Calculated properties

At the WC level, ZnPbS2 (P4/mmm) (remark: doubtful: it includes the strain energy of another functional's geometry) shows an energy of mixing from PbS and ZnS in the Fm-3m structure of 205.3 meV/atom.